Calculated properties

Crystal	Case	Functional	Remark	Mean length of the bonds involved in the stretch [Å]	Cartesian spring constant between the bonded atoms along the internuclear axis [eV/Å²]	Share of the assigned vibration in the band [%]
α-quartz SiO2(10-10) (7.6 vicinal silanols nm⁻²)	band of the Si-O stretch of OH bonded to Si (mixed with the motion of the slab's own bonds; the 3rd highest in wavenumber of 3 such; one mode per cell) at the reacting site after the step O-H* + HfCl4 → O-HfCl3* + HCl, lateral cell size 1.3 nm²	r²SCAN+rVV10	the product may have lower forms	1.641	24.4	66